Computed values

Compound & Symmetry & Theory & Result \\
\hline
NbCo$_{2}$Pt & P4/mmm & DFT-r2SCAN & total magnetic moment per atom 0.24 μB per atom \\
La$_{2}$Pt$_{5}$Si & Imm2 & DFT-r2SCAN & colour parameter L* 78; a* (CIELAB colour) 2; color parameter b* 5; CIE 1976 a,b chroma 5 \\
ZrSb & Cmcm & DFT-r2SCAN & mean atomic volume 23.8 A^3/atom \\
Sc$_{2}$O$_{2}$Se & I4/mmm & DFT-r2SCAN & m$_{h}$* (ab plane) 0.37 mₑ; effective hole mass along the crystallographic c axis 6.0 mₑ \\